TbRu2P2 (100) (I4/mmm), thickness t = 6.0 Å / GGA-PBEsol / mean nearest-neighbour (NN) spacing: 2.430 Å / geometric slab thickness excluding atomic radii: 4.128 Å / shortest interatomic distance: 2.256 Å